At the LDA (VWN) level, La2TiMoN4 [P-6m2] shows a density of states within about 0.4 eV of the Fermi level of 0.258 states/eV per atom.
At the DFT (LDA) level, Sn3Ge2Si [P3m1] shows a density of states within about 0.4 eV of the Fermi level of 0.148 states/eV per atom.
At the DFT-PBE level, TaGa3 [I4/mmm] shows a density of states within about 0.4 eV of the Fermi level of 0.258 states/eV per atom.
At the DFT-PBEsol level, Pb substituting for Mo in Mo [Im-3m] (6.25% Pb) shows a density of states within about 0.4 eV of the Fermi level of 0.649 states/eV per atom.
According to DFT-PBEsol, As substituting for Ge in SnGe [I-4m2] (under +1.5% of biaxial strain in the (001) plane, 25% As) has a density of states within about 0.4 eV of the Fermi level of 0.325 states/eV per atom.
At the DFT-PBE level, the neutral point defect V(Ag) in AgCuAs2S2 [Pmn21] (cell size N_atoms = 24) (remark: doubtful) shows a density of states within about 0.4 eV of the Fermi level of 0.180 states/eV per atom.
At the DFT-PBE level, the point defect Ag(Ru) (site 2 of 3) in Ru5Ir [P-6m2] (20% Ag substitution) (remark: doubtful: the average over energy may be far from the value at the Fermi level itself, and can even change the other way) shows a density of states within about 0.4 eV of the Fermi level of 0.960 states/eV per atom.
According to DFT-PBEsol, the neutral point defect Zr(Hf) in HfZrTiN3 [Imm2] (cell size N_atoms = 30) has a density of states within about 0.4 eV of the Fermi level of 0.387 states/eV per atom.
According to optB88-vdW, S substituting for N in Ti2CN [Pmmn] (1 in 8) has a density of states within about 0.4 eV of the Fermi level of 0.330 states/eV per atom.
At the DFT (LDA) level, TiTaAl4 [Amm2] shows a density of states within about 0.4 eV of the Fermi level of 0.448 states/eV per atom.
At the PBE+D3(BJ) level, Sb substituting for Pt (next to 2 S and 4 Se) in PtSSe [C2/m] (12.5% Sb) (remark: doubtful) shows a density of states within about 0.4 eV of the Fermi level of 0.246 states/eV per atom.
At the DFT-PBEsol level, VNb2CN2 [P-6m2] shows a density of states within about 0.4 eV of the Fermi level of 0.419 states/eV per atom.
According to DFT-r2SCAN, ordered V6Cd0.5Hg0.5Ge [Fm-3] (remark: doubtful) has a density of states within about 0.4 eV of the Fermi level of 1.308 states/eV per atom.
At the revTPSS level, the point defect Pt(Ni) (next to 4 Ga and 8 Ni) in Ni6GaSi [P4/mmm] (site fraction 1/24) (remark: doubtful) shows a density of states within about 0.4 eV of the Fermi level of 0.652 states/eV per atom and a spin polarisation near the Fermi level of -29.78 %.
At the DFT-PBE level, Ni substituting for Co in half-Heusler MnCoSb [F-43m] (1 in 8) shows a density of states within about 0.4 eV of the Fermi level of 0.592 states/eV per atom, a net spin moment of the cell of 25.03 μB and a largest spin moment on one atom of 3.321 μB.
At the DFT-PBE level, Pt3SiGe [Cmcm] shows a density of states within about 0.4 eV of the Fermi level of 0.387 states/eV per atom and an energy of mixing from Pt3Ge2 and Pt3Si2 in the Cmcm structure of -15.18 meV/atom.